Calculated properties

When substitutional boron on the silicon site in the vicinity of the polar-face 4H-SiC/SiO$_2$ interface (1.5 Å into the amorphous SiO2 from interface 2, the C face, (000-1), of 4H-SiC against SiO2, at a site bonded to 1 C + 3 O) is calculated with DFT-HSE06 (remark: one site in one model), the net spin moment (charge state 0) is 1 μB, the length of the B atom's shortest bond, to O (charge state 0) is 1.362 Å, the intrinsic atomic orbital (IAO) charge of the B atom (charge state 0) is 0.68 e and the largest Hirshfeld spin of one atom, on C (charge state 0) is 0.56 μB.